DFT results

* Ta2VN3 (space group P-6): DFT (LDA) heat of formation -1.46 eV atom⁻¹
* InGaN₂ (space group #156), +3% uniaxial strain along [11-20]: MACE-MPA-0 (machine-learned potential) V/N 14.1 Å^3/atom